With ωB97M-V//r2SCAN+rVV10, we obtain for the reaction Hf* + 4 Cl* + 2 HCOOH(g) → Hf vacancy + HfCl2(HCOO)2(g) + 2 HCl(g) at a top Hf atom (originally bonded to 4 O and 3 Cl) on Cl-terminated m-HfO2(-111) (9.2 Cl nm⁻²) (1.31 nm² surface cell) (remark: r2SCAN+rVV10 missed its lab check on which materials etch; includes the strain of a crowded layer; may include a rearrangement of the surface) an energy change of the overall reaction per etched atom of 1.69 eV.
Calculations on a single gas-phase pair of neutral He and Pb atoms (lowest-lying state found, central collision (b = 0), energy in the centre-of-mass frame) with scalar-relativistic LDA (remark: not checked against measurements; lacks spin-orbit coupling, which matters here) yield a minimum internuclear distance at a collision energy of 1 eV of 1.738 Å, a minimum internuclear distance at a collision energy of 3 eV of 1.506 Å, a minimum internuclear distance at a collision energy of 10 eV of 1.229 Å, a minimum internuclear distance at a collision energy of 30 eV of 0.975 Å and a minimum internuclear distance at a collision energy of 100 eV of 0.706 Å.
Calculations on oxygen vacancy (V_O) close to the interface between amorphous Al2O3 and amorphous InGa3Zn2O8 (3.2 Å deep in the a-Al2O3 layer measured from interface 1, bonded to 4 Al) with HSE06 (remark: one site in one model) yield an integrated spin density in charge state +1 of 1 μB, a d_min(Al–Al) across the vacancy, q = +1 of 2.77 Å and a maximum Hirshfeld spin moment on a single atom (Al), charge state +1 of 0.24 μB.
With r2SCAN+rVV10, we obtain for the reaction O-H* + MoCl5 → O-MoCl4* + HCl at a full inhibitor layer of (dimethylamino)trimethylsilane (bound by SiMe3(NMe2) + H* → SiC3H9* + C2H7N; 2.8 per nm²), less one molecule per cell, on Cu2O(100) with 5.6×10¹⁴ cm⁻² bridging OH (copper native oxide model) (1.43 nm² supercell) (remark: not checked against measurements) a transition-state energy referenced to the reactants at infinite separation of -1.33 eV, a transition-state energy relative to the adsorbed state of 1.11 eV, a change in transition-state energy due to the inhibitor (inhibited − uninhibited, most favorable site on each) of 0.91 eV, a reaction energy with the products still adsorbed, referenced to the separated reactants of -1.68 eV and a net reaction energy with reactants and products at infinite separation of -1.36 eV.
With r2SCAN+rVV10, we obtain for a free-standing (001) film of 6 cation layers cut from polar orthorhombic (Pca21) Hf0.5Zr0.5O2 (polar axis c, Hf and Zr in alternate planes, with 2 × (OH⁻ added on the positive face and H⁺ added on the negative face) per 26 Å² cell, faces named by its polarization as cut) (remark: not checked against measurements; the film left that phase as it relaxed, and what it became depends on the search; rough, as the bare film leaves this phase) a H2O adsorption energy per pair of charges placed on the faces, relative to the clean slab (negative if exothermic) of -2.404 eV.
Calculations on the reaction N-H* + MoCp2H2 → N-MoH(C5H5)2* + H2 (MoCp2H2 = bis(cyclopentadienyl)dihydridomolybdenum) on AlN(0001) with every outermost Al atom capped, 75% by NH2 and 25% by NH3 (at a gas pressure of 10 Pa, in a 1.00 nm² simulation cell) with transition-state theory on r2SCAN+rVV10 (remark: this method missed its lab check on sticking probabilities; a higher saddle may lie on the way; an upper limit; the polar slab has an unscreened field; with estimated vibrations) yield a base-10 logarithm of the Arrhenius A factor for reaction from the adsorbed precursor state in s⁻¹ at 250 °C of 12.5 and a lg(k/s⁻¹) for the reaction starting from the adsorbed state, 250 °C of -21.8.
Calculations on the gas-phase dissociative ionization e⁻ + AsBr → As⁺ + Br + 2 e⁻ with r2SCAN-D4//ωB97X-D3(BJ) (remark: not checked against measurements; an atom's spin-orbit lowering may be too small) yield a thermodynamic energy threshold E_thr at 0 K of 12.78 eV.
With ωB97M-V//ωB97X-D3(BJ), we obtain for the gas-phase dissociative ionization e⁻ + RuMeF2 → RuMeF⁺ + F + 2 e⁻ (remark: not checked against measurements) a thermodynamic energy threshold E_thr at 0 K of 13.09 eV.
Calculations on BH3 on the bare CoSi2(111) surface, terminated by a complete Si-Co-Si trilayer (undissociated, 0.91 molecules/nm²) with r2SCAN+rVV10 yield a surface distortion energy of 0.21 eV, a ΔE_def of the adsorbate of 1.39 eV, an adsorbate-surface interaction energy relative to the deformed fragments of -3.27 eV, an E_ads,nl (nonlocal dispersion part of the adsorption energy) of -0.16 eV, a change in vibrational zero-point energy (ZPE) due to adsorption of 0.05 eV and a highest adsorbate harmonic frequency of 2597 1/cm.
With HSE06, we obtain for a lanthanum-site vacancy in A-lanthanum sesquioxide (charge -2, spin 1/2, about Cs symmetry, nucleus: O with 4 La at 2.36 to 2.55 Å and 1 O at 2.41 Å, part of the defect, 2.41 Å from the atom with the most spin) (remark: this charge is never the stable one; the state is in doubt) a ¹⁷O principal hyperfine coupling constant (smallest in magnitude) of 4.70 MHz, a principal component of A(¹⁷O) with the second-largest magnitude of 5.24 MHz, a principal component of A(¹⁷O) with the largest absolute value of -134 MHz and a core-polarization contribution to the ¹⁷O isotropic hyperfine coupling constant of 40.4 MHz.
Calculations on SiH3(NMe2) adsorbed on fluorinated bixbyite In2O3(111), with 3.4 bridging F per nm² (coverage 0.56 per nm², reacted: split into SiC2H8N (on In and O) and H (on O), 1 Si-H bond opened) with r2SCAN+rVV10 (remark: not checked against measurements; electrons probably enter the slab's conduction band, so it's sensitive to the cell and method; other products may be lower) yield an adsorption energy of the reacted state relative to the gas-phase molecule (negative if exothermic) of -1.71 eV.
With r2SCAN+rVV10, we obtain for a surface W atom (bonded to 10 W, and to O of the adsorbate; 0.1 Å above the adsorbate-free surface's top heavy atom) beside intact adsorbed BuOH on W(110) (clean surface) (adsorbate coverage of 0.88 per nm²) a minimum W–W bond length of 2.75 Å, a W-W bond length (max) of 3.19 Å and a d(W–O_ads) of 2.20 Å.
Calculations on substitutional silicon on the aluminum site next to an oxygen-site vacancy in sapphire (aluminum(III) oxide) (charge 0, spin 1/2, about C1 symmetry, nucleus: O with 1 Si at 1.81 Å and 3 Al at 1.88 to 1.98 Å, 1.81 Å from the atom with the most spin) with r2SCAN on HSE06 geometries (remark: this charge is never the stable one; in a test radical the isotropic part was over 25% off the all-electron value) yield a ¹⁷O isotropic hyperfine coupling constant of -55.7 MHz and an axial component of the ¹⁷O hyperfine tensor, (A∥ − A_iso)/2 of -5.53 MHz.
With r2SCAN+rVV10//rev-vdW-DF2, we obtain for the reaction Si(CH3)(OCH(CH2N(CH3)2)(CH3))* → SiOCH(CH2N(CH3)2)(CH3)* + CH3* on Ni(111) (remark: the same calculation in rev-vdW-DF2 missed its lab check) an activation energy from the adsorbed reactant of 1.06 eV.
Calculations on a Zn atom (bonded to 4 O at 1.91 to 2.02 Å) in amorphous 2:2:1 indium-gallium-zinc oxide (quenched, defect-free, sample ID 3) with HSE06 on r2SCAN geometries (remark: such values missed their lab check; a learned potential made the glass) yield a ⁶⁷Zn quadrupole coupling constant (C_Q) of 22.2 MHz.
With r2SCAN+rVV10, we obtain for (001)-oriented polar orthorhombic Hf0.5Zr0.5O2 (space group Pca2_1) between short-circuited (110)-oriented tungsten electrodes (8 cation planes thick, ordered alloy, bcc W strained to fit the film, abrupt single-domain model, polarization counted from cubic fluorite, polarized from bottom to top, with one O moved from the film's outermost layer into the electrode at the top interface, one per 79 Å², neutral cell) (remark: not checked against measurements) a ΔNe (Bader, defect to bottom electrode's own atoms) of -0.03, a defect-induced Bader electron gain of the top electrode's own atoms of -0.39, a Bader charge of the moved O of -1.18 e and a depth of the moved O past the electrode's first metal plane of 1.18 Å.
Calculations on the gas-phase reaction Al(CH3CH(CH3)O)(CH3)2 + cyclo[OSiH2OSiH2OSiH2] → Al(OSiH2OSiH2OSiH2CH3)(CH3CH(CH3)O)(CH3) (second reactant: a molecular model of a siloxane ring of three Si; surface modeled: silica) with ωB97M-V//ωB97X-D3(BJ) (remark: not checked against measurements) yield a H(TS) − H(separated reactants) at 298 K on the singlet (S = 0) surface of 26.6 kJ/mol.
Calculations on polar orthorhombic Hf0.5Zr0.5O2 (space group 29) with cation-site Sc at 6.25% and compensating O vacancies on 1.56% of the O sublattice (biaxially strained (0%) (001) film, one Hf15Zr15Sc2O63 special quasi-random supercell, monodomain state, direction 1 the long axis and direction 3 the polar axis, with P measured from fluorite) with PBEsol (remark: not checked against measurements) yield a C11 of 366 GPa, a C22 of 377 GPa, a C33 of 376 GPa, a C23 of 128 GPa, a C13 of 115 GPa and a C12 of 147 GPa.
With r2SCAN, we obtain for Cu-for-Mo substitution at the (112)[1-10] symmetric tilt grain boundary in MoSi2 with the C11b structure (one solute per 0.82 nm² of GB, occupying the most loosely packed Mo site) (remark: not checked against measurements) a segregation energy from substitutional solution in the MoSi2 bulk (negative when the solute is bound) of -0.29 eV.
With LAK on r2SCAN geometries, we obtain for an In atom (bonded to 5 O; 3.96 Å from the defect) at interstitial H (charge -1; as H on metal; nearest metals Zn at 1.6 Å, Zn at 1.7 Å, Ga at 3.1 Å, In at 3.3 Å and In at 3.3 Å) in amorphous 3:1:2 indium-gallium-zinc oxide (remark: such values missed their lab check, which had only other elements; a learned potential made the glass; usually not the lowest form at this charge) a C_Q(¹¹⁵In) of 323 MHz.
Calculations on a Ga atom (bonded to 4 O; 2.56 Å from the defect) at an O vacancy (charge +2; the missing O was bonded to 1 In, 1 Ga and 2 Zn; nearest metals Zn at 2.1 Å, In at 2.5 Å, Ga at 2.6 Å, Zn at 2.7 Å and Zn at 3.5 Å) in amorphous In-Ga-Zn oxide (In:Ga:Zn = 4:2:3) with LAK on r2SCAN geometries (remark: such values missed their lab check; a learned potential made the glass; includes a lasting rearrangement of the glass) yield a ⁷¹Ga quadrupole coupling constant (C_Q) of 26.3 MHz.
Calculations on an added C atom (bonded to 1 H at 1.09 Å and 4 Zn at 1.92 to 2.05 Å; 2.0 Å into the amorphous InGaZn4O7 from the interface) at C on O's site with added H (charge -1; 1.6 Å into the amorphous InGaZn4O7 from the interface) in a stack of amorphous Al2O3 on an amorphous InGaZn4O7 substrate with HSE06 ΔSCF (remark: atoms' shifts narrowly missed their lab check; one small model of the interface; a lower structure may be missing) yield a C 1s peak position (binding energy, amorphous InGaZn4O7 VBM at zero, calibrated to one experimental peak) of 279.34 eV.
With r2SCAN, we obtain for an O atom (bonded to 1 In and 2 Ga; 2.17 Å from the defect) at interstitial H (charge +1; as a hydroxyl; nearest metals Ga at 2.4 Å, Zn at 2.4 Å, Ga at 2.6 Å, In at 2.9 Å and Ga at 3.1 Å) in amorphous 1:3:6 indium-gallium-zinc oxide (remark: not checked against measurements; a learned potential made the glass; without the cell's charged background, about 0.2 eV higher per unit of positive charge; with the core hole its sign may differ) an initial-state oxygen 1s core-electron binding energy minus its mean value in the film without defects of 0.78 eV and an initial-state oxygen 1s core-electron binding energy minus that of the same atom without the defect of 0.23 eV.
With RPBE//rev-vdW-DF2, we obtain for the elementary step Rh(CH2CHCH2)(CO)2* + H* → Rh(CO)2* + CH3CHCH2* on Rh(111) (remark: this method puts whole depositions too far uphill) an energy change of the surface reaction, each species adsorbed on its own of 0.41 eV.
With optB88-vdW//rev-vdW-DF2, we obtain for MoO(OH)N(ads) on β-Mo2N(001) (Mo/N-term.) (remark: the same calculation in rev-vdW-DF2 missed its lab check) a formation energy referenced to solid Mo and gas-phase NH3, H2O and H2 of -2.39 eV.
With r2SCAN+rVV10, we obtain for a tetragonal P4mm PbTiO3(001) slab between two Ni-terminated NiAl(001) contacts held at the same potential (17-cation-layer film, TiO2 termination, CsCl-structured NiAl strained to the film lattice, abrupt monodomain model) (remark: not checked against measurements; carriers spilled into the film in r2SCAN+rVV10, so barriers and fields reflect a pinned band edge, not the interface) an out-of-plane polarization at the film center normalized to the bulk value of 79 %.
Calculations on an isolated pair of neutral C and Sr atoms (lowest electronic state found, positive if the Sr end is positive) with scalar-relativistic r2SCAN yield a dipole moment with the atoms 0.125 Å apart of 0.37 D, a dipole moment with the atoms 0.15 Å apart of 0.24 D, a dipole moment with the atoms 0.2 Å apart of 0.16 D, a dipole moment with the atoms 0.25 Å apart of 0.25 D, a dipole moment with the atoms 0.3 Å apart of -0.39 D and a dipole moment with the atoms 0.35 Å apart of -0.35 D.
With r2SCAN+rVV10, we obtain for the reaction NH3(g) → NH2* + H* (dissociative adsorption; NH2 goes to the Ga atom and H to the N atom) at two top atoms that surface each other across a trough (bare Ga and bare N) on bare GaN(10-10) surface (1.32 nm² surface cell) (remark: not checked against measurements) a pre-reaction adsorption energy, negative when bound of -1.67 eV and an energy of the product relative to the separated reactants of -1.69 eV.
Calculations on the transition state in the vapor-phase reaction of Si(CH3)3(OCH3) and Si(NH2)(OSiH3)3 (product Si(CH3)3(NHSi(OSiH3)3), byproduct CH3OH) (singlet path; second reactant: a molecular model of an amino group on oxide; surface modeled: silicon oxynitride) with ωB97X-D3(BJ) yield an absolute value of the imaginary frequency of 142 1/cm, an internuclear distance R(O–Si) of the additional bond between the two reactant fragments of 2.03 Å, a Mayer bond order of the additional O–Si bond between the two reactants of 0.47 and a Hirshfeld charge of the first reactant fragment of -0.03 e.
With one-shot HSE06 on r2SCAN+rVV10 orbitals and geometries, we obtain for a vacuum-separated ZrO2 (111) slab containing 10 cation layers and constructed from the monoclinic structure (space group P21/c) (before adsorption) (remark: not checked against measurements; the k-mesh can miss a band edge) a bulk-referenced electron affinity (average of the two surfaces) of 2.66 eV.
Calculations on Ni ad-cluster of 3 atoms on a freestanding MoS2 sheet one layer thick, lacking one in 16 of its top S atoms (without surface reaction) with PBEsol (remark: the same calculation in r2SCAN+rVV10 missed its lab check) yield an energy of the heaped or upright form less the flat-lying form of 2.12 eV.
With PBE0-D3(BJ)/SMD//B3LYP-D4, we obtain for the wet-etch reaction in which aqueous F⁻ breaks the Si-Si bond of silicon modeled as a SiH2(OH)-SiH2OH cluster (associative pathway, 3 additional explicit waters, etchant concentration 1 mol/L) (remark: this method missed its lab check; the change with temperature is unreliable) a log10 of the pseudo-first-order Eyring rate constant per bond in s⁻¹ at 80 °C and 1 mol/L etchant of 1.2.